Simulation summary

SnGe2Se6 in C2/m; optB88-vdW; calculated band gap 0.0 eV
ordered SrBr0.25Cl1.75 in Pm; DFT (r2SCAN); mean electron mass 0.41 m_e
HfTaSi in Ima2; DFT-PBEsol; phonon-limited resistivity at 300 K 28 μΩ cm
Hf2N2O in I4/mmm; hybrid DFT (HSE06); calculated band gap 2.5 eV
Na2LaBiTeS3 in Pm; evGW@r2SCAN; calculated smallest direct gap 3.297 eV
BaPtO3 in Cmcm; hybrid DFT (HSE06); density 9.344 g/cm³; mean distance to the nearest neighbour 2.158 Å; lattice constant a 3.238 Å; lattice constant b 10.86 Å; lattice constant c 7.691 Å; mean distance from Ba to its 8 nearest neighbours 2.687 Å
Nb5Ge in Cmmm; DFT-PBEsol; volume 17 Å³/atom
TlInO2 in R-3m; DFT-PBEsol; volume 15 Å³/atom
Na3VS2Se2 in Cmm2; r2SCAN+D3(BJ)-ATM; mean electron mass 2.97 m_e
Ta2CSi in Pmc2_1; DFT-PBEsol; density of states within about 0.2 eV of the Fermi level 0.314 states/eV per atom; shear modulus (Hill average) 83.44 GPa; Young's modulus (Hill average) 217.6 GPa; Poisson's ratio (Hill average) 0.304; longitudinal speed of sound in a polycrystal 4.928 km/s; transverse speed of sound in a polycrystal 2.614 km/s
MnZnS2 in P-4m2; hybrid DFT (HSE06); net moment 0.0 μB/atom
K3TeO4Cl in P-43m; DFT-PBEsol; mean electron mass 0.72 m_e
Ba3Ca in Pmm2; DFT-PBEsol (remark: doubtful); mean Fermi velocity 1.980 10⁵ m/s
Sc2AlF9 in P-3m1, ε_biax = -2.4% in the (0001) plane; r2SCAN+D3(BJ)-ATM; static permittivity 6
SrCa2Ga in P4/mmm; DFT (r2SCAN); resistivity from phonons at 300 K (in the basal plane) 31.38 μΩ cm; resistivity from phonons at 300 K (along c) 21.15 μΩ cm; electron-phonon coupling constant λ 0.319; electrons' mean free path at 300 K 6.857 nm
RuCuZnSn in F-43m; optB88-vdW; energy of formation 0.1 eV/atom